First-principles data

Crystal	Case	Theory	Remark	Hydrogen binding energy at ε_F = ε_VBM(Si), taking interstitial H at a depth of 7.9 Å in Si as the reference (positive when binding is favourable) [eV]
V_Si plus added H close to the interface between HfSiO4 and Si(001)	at a depth of 3.1 Å in Si, measured from interface 1 between its upper (001) face and HfSiO4	r2SCAN	one site in one model; includes a wider rearrangement of the stack; the defect moves or rebonds away from this site; its depth differs with its charge; not checked against measurements	0.85